First-principles data

hexagonal LiKSO$_{4}$; r2SCAN; high-frequency dielectric constant ε$_{∞}$ 2.19; phonon contribution to the static permittivity 2.98; refractive index 1.48; double refraction 0.001; normal-incidence reflectivity from ε$_{∞}$ 0.037; electronic part of the polarisability (α$_{el}$) 6.66 Å³ per formula unit [measured: refractive index = 1.474 (hexagonal 6, at 546 nm, in the basal plane), size of the birefringence = 0.0006 (II, at 546.1 nm)]
BaCO3 in Pmmn, holes; r2SCAN with spin–orbit coupling; Seebeck coefficient at 300 K and a carrier concentration of 1e+18 cm⁻³ 658 uV/K; Seebeck coefficient at 300 K and a carrier concentration of 1e+19 cm⁻³ 460 uV/K; Seebeck coefficient at 300 K and a carrier concentration of 1e+20 cm⁻³ 267 uV/K; Seebeck coefficient at 300 K and a carrier concentration of 1e+21 cm⁻³ 109 uV/K
GaSe$_{2}$ in P1; r2SCAN+rVV10; Ga-projected mean phonon frequency 172 cm⁻¹; Se-projected mean phonon frequency 144 cm⁻¹
Zn$_{2}$Zr$_{4}$O in C2/m; r2SCAN; rms atomic displacement of zirconium per Cartesian direction at 0 K 0.037 angstrom; rms atomic displacement of zinc per Cartesian direction at 0 K 0.045 angstrom; rms atomic displacement of oxygen per Cartesian direction at 0 K 0.055 angstrom